First-principles data

We ran HSE06 on In$_{3}$Sn$_{2}$PbSb$_{3}$ (indium tin lead antimonide) (R3, no. 146) and found that its bulk modulus is 34 GPa. When Zn2Hg2SeTe3 (P3m1) is calculated with MACE-MPA-0 (machine-learned potential), the lowest optical phonon at the zone centre (negative if imaginary) is 22.74 cm⁻¹. When YClBr$_{2}$ (C2/m, no. 12) (+0.75% biaxial strain in the (001) plane) is calculated with LDA, the lowest optical phonon at the zone centre (negative if imaginary) is 37.93 cm⁻¹. When Sr$_{2}$MgSe$_{3}$ (strontium magnesium selenide) (P$\bar{3}$m1, no. 164) is calculated with PBEsol, the hole mass (harmonic mean over directions) is 0.375 m_e, the shear modulus (Hill average) is 28.51 GPa, the Young's modulus (Hill average) is 72.00 GPa, the elastic constant C11 is 82.95 GPa and the elastic constant C12 is 33.30 GPa.